{"formula": "Y3Ag4Zn4", "sg": "Immm", "xc": "DFT-r2SCAN", "ε_1 at 633 nm": -10, "optical dielectric constant (imaginary part, 633 nm)": 9.5}
{"formula": "cubic Sc₂IrPd", "sg": "Fm3̄m", "xc": "DFT-r2SCAN", "mean Bader charge on scandium atoms [e]": 1.62, "mean Bader charge on iridium atoms [e]": -2.04, "mean Bader charge on palladium atoms [e]": -1.19}
{"formula": "orthorhombic Cs₂NaCdAs₂", "sg": "Ibam", "xc": "r2SCAN+rVV10", "V/N [Å³ per atom]": 32.7}
{"formula": "rhombohedral Li₂Pd₃P", "sg": "R3̄m", "xc": "DFT-r2SCAN", "shortest Pd–P distance [Å]": 2.38, "shortest Li–Li distance [Å]": 2.68}